CaCu (Pm-3m)
functional: HSE06
remark: without LO-TO splitting
highest Γ-point phonon frequency: 152 cm^-1

Au2 Hf1 Rh1 (P4/mmm)
functional: PBEsol
remark: without LO-TO splitting
highest Γ-point phonon frequency: 180 cm^-1